Crystal & Symmetry & Theory & Heat of formation [eV atom⁻¹] & experiment \\
\hline
PtVSe4 & Cm & r2SCAN+rVV10 & -0.6 & - \\
RhPdPtSn & Pmmm & DFT (r2SCAN) & -0.4 & - \\
SrSO$_{4}$ & P2$_{1}$/c & DFT (r2SCAN) & -2.4 & SrSO4 (Pnma): formation enthalpy = -1444.7 kJ/mol, or -2.4956 eV/atom (298 K) \\
WRu$_{2}$Zn & P4/mmm & DFT (r2SCAN) & -0.1 & - \\
ScPd$_{15}$Zn$_{4}$ & P4/mmm & DFT (r2SCAN) & -0.4 & - \\
ZrNi$_{3}$Zn$_{2}$ & P$\bar{3}$m1 & DFT (r2SCAN) & -0.3 & - \\
Ba$_{2}$PdAu$_{3}$Zn$_{4}$ & P$\bar{4}$m2 & DFT (r2SCAN) & -0.5 & - \\
ordered ScGa$_{0.5}$Al$_{1.5}$ & Fmmm & DFT (r2SCAN) & -0.5 & - \\
NpO3 & I4/mcm & r2SCAN+U & -2.8 & - \\
La$_{6}$Ir$_{3}$Sn & P2$_{1}$/m & DFT (r2SCAN) & -0.8 & - \\
Y$_{5}$SnGe$_{2}$ & I4/mcm & DFT (r2SCAN) & -0.9 & - \\
Ag$_{2}$BiAsTe$_{4}$ & P2/m & r2SCAN+rVV10 & -0.1 & - \\
Ta$_{3}$Al$_{2}$ & P4$_{1}$32 & DFT (r2SCAN) & -0.3 & - \\
monoclinic Lu$_{2}$O$_{3}$ & - & DFT (r2SCAN) & -3.8 & Lu2O3 (Ia-3): formation enthalpy = -3.89 eV/atom \\
Ce$_{5}$Cr$_{2}$S$_{12}$ & C2/m & DFT (r2SCAN) & -1.9 & - \\
In3SnBi2 & C2/c & r2SCAN+rVV10 & 0.1 & - \\